Computed values

formula & symmetry & case & method & remark & work function Φ [eV] \\
\hline
Co$_7$Pt$_6$ (10-11) & R-3m & 4.0 Å thin film & PBEsol & - & 5.18 \\
GaRhSr (100) & P4/nmm & 8.7 Å thin film & PBEsol & - & 3.13 \\
SrRhPdP$_2$(100) surface & I$\bar{4}$m2, No. 119 & slab thickness = 4.1 Å & r²SCAN+rVV10 & - & 3.49 \\
In$_4$PdPt$_2$ & - & thin film exposing the (10-11) face, thickness: approx. 7 Å, indexing: ordered cell & HSE06 & - & 4.20 \\
Te$_2$Y (100) & P4/nmm & 6.6 Å thin film & optPBE-vdW & - & 5.02 \\
CoMn$_2$Sn (110) & F-43m & 4.2 Å thin film & optPBE-vdW & - & 4.40 \\
Ga$_3$InSe$_4$ & - & Si atom occupying a Ga lattice site (SiGa) (site 1 of 3) in a sheet, 16.7% Si doping & LDA & doubtful & 4.05 \\
BaIrRhP2 & I-4m2 & (100) surface, 5.9 Å film & r2SCAN & doubtful: the cells may differ in a second way, such as a distortion that only some of them made, so their differences needn't come from the stated change & 4.05 \\
Nb$_7$Ru (100) & I4/mmm & 11.4 Å thin film & GAM & - & 4.27 \\
CoPTi (010) & Pnma & 5.3 Å thin film & r2SCAN & - & 4.34 \\
AlMoTi$_2$ (110) & P4/mmm & 13.7 Å thin film & HSEsol+SOC & - & 4.67 \\
Mo$_2$Nb$_3$W (010) & Cm & 6.4 Å thin film & HSE06 & - & 4.07 \\
Fe3Co2 & P4/mmm & (110) surface, 7.9 Å film & PBEsol & - & 4.97 \\
La$_3$Ni$_2$Si$_3$ (010) & Cmcm & 10.9 Å thin film & r2SCAN & - & 3.03 \\
Br$_8$Nb$_3$ & - & W atom occupying a Nb lattice site (WNb) in a sheet, on 1 of 9 sublattice sites & SOGGA & - & 4.37 \\
As$_2$Sc$_3$Se (100) & Immm & 7.6 Å thin film & rMS-RPBEl & - & 3.41 \\